First-principles data

Formula	Space group	Case	Theory	Remark	Result
sapphire (aluminum oxide)	-	Fe interstitial, μ$_{tot}$(q = +1) = 3 μB, μ$_{tot}$(q = 0) = 2 μB	r²SCAN	such values missed their lab check	luminescence band width at 0 K for capture of a hole by the defect with charge 0 0.77 eV
beta-silicon carbide	-	F on the C site, μ$_{tot}$(q = +3) = 0 μB, μ$_{tot}$(q = +2) = 1 μB	HSE	such values missed their lab check	emission linewidth at 0 K for electron capture by the +3 charge state 0.27 eV; luminescence band width at 0 K for capture of a hole by the defect with charge +2 0.30 eV
diamond cubic silicon	-	substitutional Bi atom adjacent to a Cl interstitial, μ$_{tot}$(q = +1) = 1 μB, μ$_{tot}$(q = 0) = 0 μB	HISS	it has rearranged away from the named sites; one charge is never the lowest (negative U); the pair isn't bound at some charges; such values missed their lab check	emission linewidth at 0 K for electron capture by the +1 charge state 0.08 eV; luminescence band width at 0 K for capture of a hole by the defect with charge 0 0.08 eV
InGaZnO4	P2/m	Al on Zn's site next to a vacancy of Ga, with its cations ordered, net spin 1 μB at charge -1 and 0 μB at charge -2	r²SCAN	one charge is never the lowest (negative U); the same atoms are lower as another defect; such values missed their lab check	emission linewidth at 0 K for electron capture by the -1 charge state 0.38 eV
hexagonal boron nitride	-	B-site vacancy, μ$_{tot}$(q = 0) = 1 μB, μ$_{tot}$(q = -1) = 2 μB	r²SCAN	may be a broken-symmetry spin state; such values missed their lab check	emission linewidth at 0 K for electron capture by the 0 charge state 0.49 eV; luminescence band width at 0 K for capture of a hole by the defect with charge -1 0.48 eV
β-silicon nitride	-	Al on the Si site adjacent to a Si-on-N antisite defect, nitrogen site having 3 silicon neighbours, mean distance 1.73 Å, excess of spin-up over spin-down worth 0 μB at charge 0 and 1 μB at charge -1, charge -1 relaxed to a metastable form	r²SCAN	one charge is never the lowest (negative U); the pair isn't bound at some charges; such values missed their lab check	luminescence band width at 0 K for capture of a hole by the defect with charge -1 0.43 eV
w-aluminum nitride	-	As on the Al site, μ$_{tot}$(q = -1) = 1 μB, μ$_{tot}$(q = -2) = 0 μB	HSE	one charge is never the lowest (negative U); such values missed their lab check	luminescence band width at 0 K for capture of a hole by the defect with charge -2 0.52 eV
hexagonal lanthana	P-3m1	C on the O site, spin magnetic moments of 1 and 0 μB in charge states +5 and +4, respectively, metastable in charge state +4	HISS	one charge is never the lowest (negative U); an unsure charge correction; the host also self-traps holes; such values missed their lab check	luminescence band width at 0 K for capture of a hole by the defect with charge +4 0.65 eV
zinc-blende aluminum arsenide	F-43m	Ge on the Al site, μ$_{tot}$(q = +1) = 0 μB, μ$_{tot}$(q = 0) = 1 μB	DD-r2SCAN	such values missed their lab check	luminescence band width at 0 K for capture of a hole by the defect with charge 0 0.19 eV
α-quartz SiO2	P3221	Al on Si's site next to a vacancy of O, net spin 1 μB at charge 0 and 0 μB at charge -1	HISS	one charge is never the lowest (negative U); such values missed their lab check	emission linewidth at 0 K for electron capture by the 0 charge state 0.81 eV; luminescence band width at 0 K for capture of a hole by the defect with charge -1 0.75 eV
beta-gallium(III) oxide	C2/m	P on the O site, O site type: 3 × Ga at mean 1.91 Å, spin polarization 1 μB at q = 0 and 0 μB at q = -1	HISS	one charge is never the lowest (negative U); the host also self-traps holes; such values missed their lab check	luminescence band width at 0 K for capture of a hole by the defect with charge -1 0.51 eV
monoclinic HfO2	P21/c	W on Hf's site next to a vacancy of O, on the O site with 4 Hf neighbours at a mean 2.20 Å, net spin 1 μB at charge +1 and 2 μB at charge 0	r²SCAN	such values missed their lab check	emission linewidth at 0 K for electron capture by the +1 charge state 0.47 eV
cubic cadmium telluride	-	Ti on the Cd site, μ$_{tot}$(q = +1) = 1 μB, μ$_{tot}$(q = 0) = 2 μB	HISS	such values missed their lab check	emission linewidth at 0 K for electron capture by the +1 charge state 0.16 eV; luminescence band width at 0 K for capture of a hole by the defect with charge 0 0.16 eV
wurtzite beryllium oxide	-	O-site vacancy, μ$_{tot}$(q = +2) = 0 μB, μ$_{tot}$(q = +1) = 1 μB	DD-r2SCAN	such values missed their lab check	emission linewidth at 0 K for electron capture by the +2 charge state 0.91 eV; luminescence band width at 0 K for capture of a hole by the defect with charge +1 0.98 eV
monoclinic zirconium dioxide	-	C interstitial, spin magnetic moments of 1 and 0 μB in charge states -3 and -4, respectively, metastable in charge state -3	DD-r2SCAN	one charge is never the lowest (negative U); the same atoms are lower as another defect; the host also self-traps holes; such values missed their lab check	luminescence band width at 0 K for capture of a hole by the defect with charge -4 0.44 eV
rutile germania	P4$_2$/mnm	Cu on the Ge site, μ$_{tot}$(q = -1) = 2 μB, μ$_{tot}$(q = -2) = 1 μB	HISS	such values missed their lab check	emission linewidth at 0 K for electron capture by the -1 charge state 0.63 eV; luminescence band width at 0 K for capture of a hole by the defect with charge -2 0.61 eV
wurtzite GaN	P63mc	Al on Ga's site next to Li on Ga's site, net spin 2 μB at charge 0 and 1 μB at charge -1	HISS	such values missed their lab check	emission linewidth at 0 K for electron capture by the 0 charge state 0.48 eV
cubic BAs	F-43m	Ni on B's site, net spin 3 μB at charge 0 and 2 μB at charge -1	r²SCAN	such values missed their lab check	luminescence band width at 0 K for capture of a hole by the defect with charge -1 0.13 eV
carbon (C)	Fd-3m	substitutional Nb atom, μ$_{tot}$(q = +1) = 0 μB, μ$_{tot}$(q = 0) = 1 μB	r²SCAN	such values missed their lab check	emission linewidth at 0 K for electron capture by the +1 charge state 0.17 eV
cubic indium(III) oxide	-	Ga on the In site adjacent to an In-site vacancy, In sites with 6 O ligands, mean bond length 2.19 Å, and 6 O ligands, mean bond length 2.19 Å, net spin moment 1 μB when the charge is 0 and 0 μB when it is -1	DD-r2SCAN	the host also self-traps holes; such values missed their lab check	luminescence band width at 0 K for capture of a hole by the defect with charge -1 0.52 eV
ordered Hf$_{0.5}$Zr$_{0.5}$O$_2$	Pc	La on the Zr site adjacent to an O-site vacancy, at an O site coordinated by 1 Hf and 2 Zr (mean distance 2.11 Å), magnetic moment 0 μB in charge state +1 and 1 μB in charge state 0	DD-r2SCAN	such values missed their lab check	emission linewidth at 0 K for electron capture by the +1 charge state 0.51 eV
B1 magnesium oxide	-	Ni on the Mg site, μ$_{tot}$(q = 0) = 2 μB, μ$_{tot}$(q = -1) = 1 μB	HSE	such values missed their lab check	luminescence band width at 0 K for capture of a hole by the defect with charge -1 0.73 eV
zinc-blende indium phosphide	-	native In interstitial, μ$_{tot}$(q = +3) = 0 μB, μ$_{tot}$(q = +2) = 1 μB	HSE	such values missed their lab check	emission linewidth at 0 K for electron capture by the +3 charge state 0.16 eV; luminescence band width at 0 K for capture of a hole by the defect with charge +2 0.18 eV
rhombohedral LAO	R-3c	vanadium on the Al site, μ$_{tot}$(q = +2) = 0 μB, μ$_{tot}$(q = +1) = 1 μB	HSE	such values missed their lab check	luminescence band width at 0 K for capture of a hole by the defect with charge +1 0.53 eV
diamond-cubic germanium	-	Ge vacancy adjacent to a Li interstitial, μ$_{tot}$(q = -1) = 2 μB, μ$_{tot}$(q = -2) = 1 μB	r²SCAN	the spin is unsure; depends on the cell's size; less sure for a partly filled level; such values missed their lab check	luminescence band width at 0 K for capture of a hole by the defect with charge -2 0.05 eV
wurtzite zinc oxide	P6$_3$mc	vanadium on the Zn site, μ$_{tot}$(q = +3) = 0 μB, μ$_{tot}$(q = +2) = 1 μB	DD-r2SCAN	such values missed their lab check	emission linewidth at 0 K for electron capture by the +3 charge state 0.56 eV
hafnon (hafnium silicate)	-	B on the Si site, μ$_{tot}$(q = 0) = 1 μB, μ$_{tot}$(q = -1) = 0 μB	DD-r2SCAN	such values missed their lab check	emission linewidth at 0 K for electron capture by the 0 charge state 0.59 eV
C-type yttria	-	Y-site vacancy, Y site type: 6 × O at mean 2.28 Å, spin polarization 1 μB at q = -2 and 0 μB at q = -3	HISS	one charge is never the lowest (negative U); the host also self-traps holes; such values missed their lab check	luminescence band width at 0 K for capture of a hole by the defect with charge -3 0.55 eV
zircon (ZrSiO$_4$)	-	N on the O site, spin magnetic moments of 1 and 0 μB in charge states +2 and +1, respectively, metastable in charge state +2	HISS	one charge is never the lowest (negative U); the same atoms are lower as another defect; such values missed their lab check	emission linewidth at 0 K for electron capture by the +2 charge state 0.69 eV
3C-gallium phosphide	-	Pt on the Ga site, μ$_{tot}$(q = -1) = 0 μB, μ$_{tot}$(q = -2) = 1 μB	r²SCAN	the spin is unsure; a lower electronic state was found; such values missed their lab check	emission linewidth at 0 K for electron capture by the -1 charge state 0.12 eV
zinc-blende gallium arsenide	F-43m	Pd on the Ga site, μ$_{tot}$(q = -1) = 2 μB, μ$_{tot}$(q = -2) = 1 μB	DD-r2SCAN	the spin is unsure; such values missed their lab check	luminescence band width at 0 K for capture of a hole by the defect with charge -2 0.11 eV
rutile (titanium dioxide)	-	Fe on the Ti site, μ$_{tot}$(q = -1) = 5 μB, μ$_{tot}$(q = -2) = 4 μB	r²SCAN	depends on the cell's size; the host also self-traps holes; such values missed their lab check	luminescence band width at 0 K for capture of a hole by the defect with charge -2 0.49 eV